DFT results

| Formula | Space group | Case | Functional | Workfunction [eV] |
|---|---|---|---|---|
| Ra₃Sn | Pnma | (011) surface plane | r2SCAN | 2.3 |
| Re4Al3 | I4/mmm | (001) surface | r2SCAN | 2.7 |
| Y4GaSe3 | Cmcm | (010) surface | r2SCAN | 2.7 |
| ordered PtHg₀.₂Zn₀.₈ | P4/m | (120) surface plane | r2SCAN | 4.6 |
| Zr₃GeN₂ | P6₃/mmc | (101̄0) surface plane | r2SCAN | 3.0 |
| Y₂InSi₂ | P4/mbm | (201) surface plane | r2SCAN | 3.8 |
| HfNb₂C₃ | P4/nmm | (110) surface plane | r2SCAN | 3.6 |
| Ni3ZnAlGe5 | Immm | (001) surface, no spin | PBEsol | 4.3 |